C2H5_ad → CH3CH_ad + H_ad on δ-Ni2Si (100) (Ni-terminated, axes b < a < c) was studied in harmonic transition-state theory on rev-vdW-DF2 (remark: this method missed its lab check on barriers), where its log10 of the rate constant of the forward reaction in s⁻¹ at 200 °C equals 7.0, its log10 of the rate constant of the forward reaction in s⁻¹ at 300 °C equals 8.1, its log10 of the rate constant of the forward reaction in s⁻¹ at 400 °C equals 8.8 and its log10 of the reverse rate constant in s⁻¹ at 300 °C, per site at unit coverages equals 10.4.